First-principles data

When the (001) zinc tin trioxide surface (space group C2/m, #12) (17.6-Å-thick slab) is calculated with HSE06@PBE, the electron affinity (EA) is 6.12 eV.
We ran PBE0@PBE on the (11-20) surface of Ga3AlAs4 (space group P3m1) (10.1 Å film) and found that its electron affinity (EA) is 3.37 eV.
Measurements on HfO2 (phase not stated) find an electron affinity of 2.5 eV. We ran r2SCAN+D3(BJ) on the (001) baddeleyite-type hafnium(IV) oxide surface (5.2-Å-thick slab) and found that its electron affinity (EA) is 2.64 eV.
When the (010) surface of Mg2Zn2STe3 (space group Cm) (8.5 Å film) is calculated with DFT (PBE), the electron affinity (EA) is 3.34 eV.
When the (100) Pb4 Se5 Sn1 surface (space group I4/mmm, #139) (8.8-Å-thick slab) is calculated with r2SCAN meta-GGA, the electron affinity (EA) is 3.58 eV.
When a neutral Si-on-Sn antisite (site 1 of 2) in a sheet of Sn3SiS8 (24-atom cell) is calculated with DFT (PBEsol), the electron affinity (EA) is 5.42 eV.
We ran DFT-LDA on the (010) Al6 As1 P4 Sb1 surface (space group Cm, #8) (17.9-Å-thick slab) and found that its electron affinity (EA) is 4.59 eV.
When the (100) matlockite PbFCl surface (6.0-Å-thick slab) is calculated with DFT-LDA, the electron affinity (EA) is 3.22 eV.
We ran HSE06@PBE on the (0001) surface of CaMg2Sb2 (space group P-3m1) (7.5 Å film) and found that its electron affinity (EA) is 2.10 eV.
When an isolated sheet of In6 S2 Se1 Te3 is calculated with LAK (remark: doubtful), the electron affinity (EA) is 3.84 eV.
When a sheet of SnGeSb4Te8 (space group C2/m) (1 layer) is calculated with rev-vdW-DF2, the electron affinity (EA) is 4.38 eV.
When the (11-20) ordered In0.5Ga0.5N surface (space group P3m1, #156) (8.5-Å-thick slab) is calculated with DFT (PBE), the electron affinity (EA) is 4.71 eV.